Calculated properties

AlN (aluminum nitride) (#186) (wurtzite-type, equal biaxial tensile strain parallel to (0001), out-of-plane lattice parameter optimized) was studied in HSE06 on r2SCAN geometries (remark: on a coarse k-mesh that may miss the band edges), where its band gap (at r2SCAN's highest stress) equals 4.12 eV.

Within r2SCAN, GaN (gallium(III) nitride) (#186) (WZ structure, constant hydrostatic P = 8 GPa, tension ∥ [2-1-10], other σ_ij relaxed, σ and ε referenced to the hydrostatic state at P) (remark: on a coarse k-mesh that may miss the band edges) is found to have a band gap (at r2SCAN's highest stress) of 1.50 eV.

Within r2SCAN, cleavage through a sheet of interstitial H in the (110) plane of InP (F-43m) (4.05 H per nm² or 1 per primitive cell of the plane, neutral cell, cut between atomic planes 2.09 Å apart, with In and P outermost on both sides, with H in the crystal before cleaving) (remark: on a k-mesh that may miss the band edges) is found to have a calculated band gap (with any defect levels) of 0.00 eV.

Si (silicon) (#227) (sheared along [11-2] on the (111) plane with hydrostatic pressure held at 8 GPa, remaining stresses relaxed, stress and strain referenced to the hydrostatically compressed crystal) was studied in HSE06 on r2SCAN geometries (remark: on a coarse k-mesh that may miss the band edges), where its band gap (at r2SCAN's highest stress) equals 0.00 eV.